[r2SCAN+rVV10 on r2SCAN geometries] Cu (Fm-3m, no. 225), decohesion at a (111) layer of gallium atoms substituting for copper, 1 Ga per 4 primitive in-plane unit cells (planar density 4.52 × 10¹⁴ cm⁻²), electrically neutral cell, fracture plane between layers initially 2.06 Å apart (remark: not checked against measurements): relaxed W_sep (total for the two surfaces) = 3.31 J m-2
[RPBE on rescaled r2SCAN geometries] Al (Fm-3m), cleavage through a sheet of interstitial H in the (111) plane, 1.61 H per nm² or 1 per 9 primitive cells of the plane, neutral cell, cut between atomic planes 2.30 Å apart (remark: not checked against measurements): relaxed W_sep (total for the two surfaces) = 1.371 J m-2
[r2SCAN+rVV10 on rescaled PBEsol geometries] Co (P6_3/mmc, no. 194), decohesion at a (0001) layer of yttrium atoms substituting for cobalt, 1 Y per 4 primitive in-plane unit cells (planar density 4.78 × 10¹⁴ cm⁻²), electrically neutral cell, fracture plane between layers initially 1.98 Å apart (remark: not checked against measurements): relaxed W_sep (total for the two surfaces) = 2.56 J m-2